First-principles data

BaCd2P2 (P-3m1), +1% biaxial strain in the (11-20) plane, other dimensions held; PBEsol; hole effective mass m_h* harmonically averaged over directions: 0.134 m₀
Ba3Pb3Ta4S16 (C2/m); PBE (remark: doubtful); hole effective mass m_h* harmonically averaged over directions: 1.642 m₀
Ti2Si3C5 (P3m1), at 8 GPa; r2SCAN; hole effective mass m_h* harmonically averaged over directions: 1.388 m₀
ZrTiO4 (Cmmm); PBEsol; hole effective mass m_h* harmonically averaged over directions: 1.995 m₀
In4Se3S, 2D slab; PBEsol (remark: doubtful); hole effective mass m_h* harmonically averaged over directions: 3.910 m₀
MgCdSn2P4 (I-4), +1% biaxial strain in the (001) plane; PBEsol; hole effective mass m_h* harmonically averaged over directions: 0.184 m₀; E(ε) − E(0): 1.097 meV atom⁻¹; average in-plane stress (tensile positive): 0.733 GPa
Zn3Be3S4Se2 (Cm, #8), +1% uniaxial strain along [001], other dimensions held; GLLB-SC; hole effective mass m_h* harmonically averaged over directions: 0.459 m₀
Zn3MgO4 (P3m1, #156), +1% biaxial strain in the (0001) plane; PBEsol; hole effective mass m_h* harmonically averaged over directions: 0.614 m₀; E(ε) − E(0): 1.470 meV atom⁻¹; average in-plane stress (tensile positive): 2.080 GPa
6H-ZnS (P63mc), -4.5% biaxial strain in the (0001) plane; PBE+D3(BJ)+U; hole effective mass m_h* harmonically averaged over directions: 0.467 m₀ [expt.: unstrained ZnS (phase not stated): hole mass 0.57 m_e (weighted average)]
WLaSrNaO6 (F-43m, #216); PBE (remark: doubtful); hole effective mass m_h* harmonically averaged over directions: 2.265 m₀
PTaF8 (Cmmm, #65), at 1.5 GPa; PBE+D3(BJ); hole effective mass m_h* harmonically averaged over directions: 1.679 m₀
Al4P2AsSb (R3m, #160); PBE; hole effective mass m_h* harmonically averaged over directions: 0.273 m₀; Voigt–Reuss–Hill shear modulus: 39.21 GPa; Hill Young's modulus E_H: 98.54 GPa; second-order elastic constant C11: 125.9 GPa; second-order elastic constant C12: 40.45 GPa
hexagonal perovskite cesium magnesium chloride, +0.75% uniaxial strain along [0001]; r²SCAN+rVV10; hole effective mass m_h* harmonically averaged over directions: 1.853 m₀; E(ε) − E(0): 0.195 meV atom⁻¹; stress along the uniaxial loading direction (positive for tension): 0.466 GPa
SnWO5 (Pm); WC (remark: doubtful); hole effective mass m_h* harmonically averaged over directions: 2.146 m₀
InSc3N4 (Cmmm, #65), +2.4% biaxial strain in the (001) plane, other dimensions held; LDA; hole effective mass m_h* harmonically averaged over directions: 0.348 m₀; E(ε) − E(0): 20.95 meV atom⁻¹; average in-plane stress (tensile positive): 11.54 GPa
YAlO3 (R3m); PBE+D3(BJ); hole effective mass m_h* harmonically averaged over directions: 2.082 m₀
Al2NP (R3m, #160); LAK (remark: doubtful: the gap is so narrow that the bands may be inverted); hole effective mass m_h* harmonically averaged over directions: 0.390 m₀
In2Sc3N5 (R-3m, #166), +1.6% biaxial strain in the (0001) plane; PBEsol (remark: doubtful: the differences between the cells may be largely numerical noise or rounding); hole effective mass m_h* harmonically averaged over directions: 0.399 m₀
Hf2BiKO6 (C2/m, #12); r2SCAN; hole effective mass m_h* harmonically averaged over directions: 0.727 m₀
GaIn3O6 (R3, #146); LDA (remark: doubtful); hole effective mass m_h* harmonically averaged over directions: 1.682 m₀
SiGeO4 (P-42_1m, #113); AM05; hole effective mass m_h* harmonically averaged over directions: 1.266 m₀
strontium nickel tungstate (Sr2NiWO6) (Fm-3m, #225), on the lattice of Ba2NiWO6; r2SCAN (remark: doubtful); hole effective mass m_h* harmonically averaged over directions: 0.710 m₀
Y2ScInN4 (I-4m2), +4.5% biaxial strain in the (001) plane; PBE (remark: doubtful); hole effective mass m_h* harmonically averaged over directions: 0.355 m₀
Ti3HfO8 (Immm, #71), +1.5% uniaxial strain along [010]; GFN1-xTB (tight binding); hole effective mass m_h* harmonically averaged over directions: 0.810 m₀; E(ε) − E(0): 1.641 meV atom⁻¹; stress along the uniaxial loading direction (positive for tension): 3.560 GPa